{"formula": "free-standing (110) slab of monoclinic (P21/c) HfO2 with 8 cation layers", "case": "both in-plane lattice parameters strained by +3%, bare faces", "xc": "r2SCAN+rVV10", "remark": "not checked against measurements", "separation of cation layers 1 and 2 (layer 1 outermost, mean of the two faces) [Å]": 1.171, "separation of cation layers 2 and 3 (layer 1 outermost, mean of the two faces) [Å]": 2.266, "separation of cation layers 3 and 4 (layer 1 outermost, mean of the two faces) [Å]": 1.352, "separation of cation layers 4 and 5 (layer 1 outermost, mean of the two faces) [Å]": 2.165}
{"formula": "a free-standing (101) film of 12 cation layers cut from polar orthorhombic (Pca21) ZrO2", "case": "polar axis c, with 3 H2O taken up on each face and 1 × (H⁺ taken off on the positive face and H⁺ added on the negative face) per 37 Å² cell", "xc": "r2SCAN+rVV10", "remark": "not checked against measurements", "out-of-plane distance between metal-ion layers 1 and 2, numbered from the positively poled face [Å]": 1.654, "out-of-plane distance between metal-ion layers 2 and 3, numbered from the positively poled face [Å]": 1.912, "out-of-plane distance between metal-ion layers 3 and 4, numbered from the positively poled face [Å]": 1.791, "out-of-plane distance between metal-ion layers 4 and 5, numbered from the positively poled face [Å]": 1.836, "out-of-plane distance between metal-ion layers 5 and 6, numbered from the positively poled face [Å]": 1.826, "out-of-plane distance between metal-ion layers 6 and 7, numbered from the positively poled face [Å]": 1.828}
{"formula": "free-standing (001) slab of monoclinic (P21/c) Hf0.5Zr0.5O2 with 6 cation layers", "case": "alternating Hf and Zr planes, +1.5% biaxial strain, clean surfaces", "xc": "r2SCAN+rVV10", "remark": "not checked against measurements", "d_1,2 (cation layers numbered from the higher-E_vac surface) [Å]": 2.613, "d_2,3 (cation layers numbered from the higher-E_vac surface) [Å]": 2.600, "d_3,4 (cation layers numbered from the higher-E_vac surface) [Å]": 2.594, "d_4,5 (cation layers numbered from the higher-E_vac surface) [Å]": 2.601, "d_5,6 (cation layers numbered from the higher-E_vac surface) [Å]": 2.615}
{"formula": "free-standing (101)-oriented anatase TiO2 film (I41/amd, 4 cation layers thick)", "case": "double-sided adsorption, 2 HF per side per (2×1) cell of 39 Å²", "xc": "r2SCAN+rVV10", "remark": "not checked against measurements", "separation of cation layers 1 and 2 (layer 1 outermost, mean of the two faces) [Å]": 3.527, "separation of cation layers 2 and 3 (layer 1 outermost, mean of the two faces) [Å]": 3.529}